compound & case & functional & remark & result \\
\hline
amorphous oxide with a metal composition of In:Ga:Zn = 3:1:2 & O atom (bonded to 1 In, 1 Ga and 2 Zn; 2.22 Å from the defect) at interstitial H (charge -1; as H on metal; nearest metals Zn at 1.8 Å, In at 1.8 Å, Ga at 2.3 Å, Zn at 2.6 Å and In at 3.5 Å) & HSE06 on r2SCAN geometries & such values missed their lab check; a learned potential made the glass; usually not the lowest form at this charge & ¹⁷O C_Q -2.96 MHz \\
a-GaZnO (Ga:Zn = 1:5) & O atom (neighbours Ga at 1.88 Å (which has 4 O), Zn at 1.98 Å (4 O), Zn at 2.01 Å (5 O); 2.98 Å from the defect) at an O vacancy holding one H (charge +1; as H on metal; the missing O was bonded to 2 Ga and 1 Zn; nearest metals Ga at 1.7 Å, Zn at 1.8 Å, Ga at 3.0 Å, Zn at 3.5 Å and Zn at 3.5 Å) & DFT-r2SCAN & such values missed their lab check; a learned potential made the glass; includes a lasting rearrangement of the glass & ¹⁷O C_Q 5.36 MHz; asymmetry ηQ of the quadrupole coupling tensor 0.30 \\
low-density amorphous structure of InGaZnO4 at 4.75 grams per cubic centimetre & O atom (bonded to 1 In and 2 Ga at 1.81 to 2.14 Å), quenched, defect-free, sample ID 3 & HSE06 on r2SCAN geometries & such values missed their lab check; a learned potential made the glass & ¹⁷O C_Q 5.51 MHz \\
amorphous oxide with a metal composition of In:Ga:Zn = 1:1:2 & O atom (bonded to 1 In, 1 Ga and 2 Zn; 2.19 Å from the defect) at interstitial H (charge +1; as a hydroxyl; nearest metals In at 2.5 Å, In at 2.6 Å, Zn at 2.7 Å, In at 2.8 Å and Zn at 2.8 Å) & HSE06 on r2SCAN geometries & such values missed their lab check; a learned potential made the glass & ¹⁷O C_Q 2.37 MHz \\
a-InGaO (In:Ga = 1:2) & O atom (bonded to 3 Ga; 3.43 Å from the defect) at interstitial H (charge -1; as a hydroxyl; nearest metals Ga at 2.4 Å, In at 2.5 Å, In at 2.8 Å, Ga at 2.9 Å and Ga at 3.0 Å) & DFT-r2SCAN & such values missed their lab check; a learned potential made the glass; it may ionize in a larger cell; metals trap two of the electrons, and in HSE06 such forms are almost never as stable as charge +1 & ¹⁷O C_Q 4.31 MHz; asymmetry ηQ of the quadrupole coupling tensor 0.35 \\
amorphous In-Ga-Zn oxide (In:Ga:Zn = 4:2:3) & O atom (bonded to 3 In and 1 Zn; 3.23 Å from the defect) at interstitial H (charge -1; as H on metal; nearest metals In at 1.8 Å, Zn at 1.8 Å, Ga at 2.8 Å, In at 2.9 Å and Zn at 3.0 Å) & LAK on r2SCAN geometries & such values missed their lab check; a learned potential made the glass; usually not the lowest form at this charge & ¹⁷O C_Q 1.58 MHz \\
a-GaZnO (Ga:Zn = 2:1) & O atom (bonded to 2 Ga and 1 Zn; 3.67 Å from the defect) at interstitial H (charge +1; as a hydroxyl; nearest metals Ga at 2.4 Å, Zn at 2.5 Å, Ga at 2.7 Å, Ga at 2.8 Å and Zn at 2.8 Å) & LAK on r2SCAN geometries & such values missed their lab check; a learned potential made the glass; the sign means little, as η is near 1 & ¹⁷O C_Q -5.12 MHz \\
amorphous oxide with a metal composition of In:Ga:Zn = 3:2:1 & O atom (bonded to 1 In, 1 Ga and 1 Zn; 1.93 Å from the defect) at interstitial H (charge -1; as a hydroxyl; nearest metals Zn at 2.3 Å, In at 2.5 Å, Ga at 2.6 Å, In at 2.8 Å and In at 3.4 Å) & DFT-r2SCAN & such values missed their lab check; a learned potential made the glass; it may ionize in a larger cell; metals trap two of the electrons, and in HSE06 such forms are almost never as stable as charge +1 & ¹⁷O C_Q 4.60 MHz; asymmetry ηQ of the quadrupole coupling tensor 0.26 \\
amorphous In-Zn oxide (In:Zn = 1:1) & O atom (bonded to 3 In and 1 Zn; 2.43 Å from the defect) at an O vacancy holding one H (charge -1; as H on metal; the missing O was bonded to 3 In and 1 Zn; nearest metals In at 1.7 Å, In at 2.3 Å, In at 2.5 Å, In at 2.5 Å and Zn at 3.5 Å) & DFT-r2SCAN & such values missed their lab check; a learned potential made the glass; it may ionize in a larger cell; metals trap two of the electrons, and in HSE06 such forms are almost never as stable as charge +1 & ¹⁷O C_Q -1.40 MHz; asymmetry ηQ of the quadrupole coupling tensor 0.37 \\
amorphous In-Ga-Zn oxide (In:Ga:Zn = 2:1:1) & O atom (bonded to 1 In, 2 Ga and 1 Zn; 2.56 Å from the defect) at an O vacancy holding two H (charge 0; as two H on metals; the missing O was bonded to 2 Ga and 1 Zn; nearest metals Ga at 1.9 Å, Zn at 1.9 Å, Ga at 2.2 Å, Ga at 2.8 Å and In at 3.6 Å) & LAK on r2SCAN geometries & such values missed their lab check; a learned potential made the glass; includes a lasting rearrangement of the glass; the sign means little, as η is near 1 & ¹⁷O C_Q 2.65 MHz \\
amorphous oxide with a metal composition of In:Ga:Zn = 2:1:2 & O atom (bonded to 2 In and 1 Ga; 2.79 Å from the defect) at an O vacancy (charge 0; the missing O was bonded to 1 In and 3 Zn; nearest metals Zn at 1.5 Å, Zn at 1.6 Å, In at 2.0 Å, Zn at 3.1 Å and Ga at 3.6 Å) & HSE06 on r2SCAN geometries & such values missed their lab check; a learned potential made the glass & ¹⁷O C_Q 5.76 MHz \\
amorphous oxide with a metal composition of In:Ga:Zn = 4:1:1 & O atom (bonded to 3 In and 1 Zn at 1.87 to 2.44 Å), quenched, defect-free, sample ID 1 & DFT-r2SCAN & such values missed their lab check; a learned potential made the glass & ¹⁷O C_Q 2.59 MHz; asymmetry ηQ of the quadrupole coupling tensor 0.54 \\
a-InZnO (In:Zn = 2:1) & O atom (bonded to 2 In and 2 Zn at 2.01 to 2.15 Å), quenched, defect-free, sample ID 1 & HSE06 on r2SCAN geometries & such values missed their lab check; a learned potential made the glass & ¹⁷O C_Q -2.31 MHz \\
amorphous oxide with a metal composition of In:Ga:Zn = 1:3:6 & O atom (bonded to 4 Zn; 3.12 Å from the defect) at an O vacancy (charge 0; the missing O was bonded to 1 Ga and 3 Zn; nearest metals Zn at 1.4 Å, Zn at 1.6 Å, Zn at 2.0 Å, Ga at 2.5 Å and Zn at 2.9 Å) & LAK on r2SCAN geometries & such values missed their lab check; a learned potential made the glass & ¹⁷O C_Q 1.50 MHz \\
amorphous oxide with a metal composition of In:Ga:Zn = 2:2:1 & O atom (bonded to 2 In and 2 Ga; 2.52 Å from the defect) at interstitial H (charge -1; as H on metal; nearest metals Ga at 1.8 Å, In at 1.9 Å, Ga at 2.8 Å, In at 3.1 Å and In at 3.3 Å) & LAK on r2SCAN geometries & such values missed their lab check; a learned potential made the glass; usually not the lowest form at this charge; the sign means little, as η is near 1 & ¹⁷O C_Q 1.35 MHz \\
a-InZnO (In:Zn = 5:1) & O atom (bonded to 4 In; 3.87 Å from the defect) at interstitial H (charge +1; as a hydroxyl; nearest metals In at 2.6 Å, In at 2.7 Å, In at 2.7 Å, In at 2.8 Å and In at 3.0 Å) & LAK on r2SCAN geometries & such values missed their lab check; a learned potential made the glass & ¹⁷O C_Q 2.84 MHz \\
amorphous In-Ga-Zn oxide (In:Ga:Zn = 1:3:2) & O atom (neighbours Ga at 1.86 Å (which has 4 O), Ga at 1.91 Å (4 O), Zn at 1.98 Å (4 O), Ga at 2.29 Å (6 O); 3.93 Å from the defect) at interstitial H (charge -1; as H on metal; nearest metals In at 1.7 Å, Zn at 1.9 Å, Ga at 2.3 Å, Ga at 2.9 Å and In at 3.3 Å) & LAK on r2SCAN geometries & such values missed their lab check; a learned potential made the glass; usually not the lowest form at this charge & ¹⁷O C_Q 3.25 MHz; asymmetry ηQ of the quadrupole coupling tensor 0.34 \\
a-InZnO (In:Zn = 1:3) & O atom (bonded to 1 In and 3 Zn; 3.71 Å from the defect) at interstitial H (charge -1; as H on metal; nearest metals Zn at 1.7 Å, Zn at 1.8 Å, Zn at 2.5 Å, Zn at 2.6 Å and Zn at 3.0 Å) & LAK on r2SCAN geometries & such values missed their lab check; a learned potential made the glass; usually not the lowest form at this charge; includes a lasting rearrangement of the glass & ¹⁷O C_Q 1.78 MHz \\
amorphous Ga2O3 & O atom (bonded to 3 Ga; 3.33 Å from the defect) at an O vacancy (charge +2; the missing O was bonded to 3 Ga; nearest metals Ga at 2.4 Å, Ga at 2.5 Å, Ga at 2.6 Å, Ga at 3.5 Å and Ga at 3.5 Å) & HSE06 on r2SCAN geometries & such values missed their lab check; a learned potential made the glass; includes a lasting rearrangement of the glass & ¹⁷O C_Q 5.80 MHz \\
amorphous oxide with a metal composition of In:Ga:Zn = 2:3:1 & O atom (bonded to 3 Ga; 3.78 Å from the defect) at interstitial H (charge +1; as a hydroxyl; nearest metals Ga at 2.4 Å, In at 2.6 Å, In at 2.9 Å, Zn at 3.0 Å and Ga at 3.1 Å) & LAK on r2SCAN geometries & such values missed their lab check; a learned potential made the glass; includes a lasting rearrangement of the glass & ¹⁷O C_Q 5.48 MHz \\
amorphous oxide with a metal composition of In:Ga:Zn = 5:1:6 & O atom (bonded to 2 In and 2 Zn; 3.66 Å from the defect) at an O vacancy (charge 0; the missing O was bonded to 2 In and 2 Zn; nearest metals Zn at 2.1 Å, In at 2.3 Å, Zn at 2.3 Å, In at 2.5 Å and Zn at 2.9 Å) & LAK on r2SCAN geometries & such values missed their lab check; a learned potential made the glass; it may ionize in a larger cell & ¹⁷O C_Q 1.72 MHz \\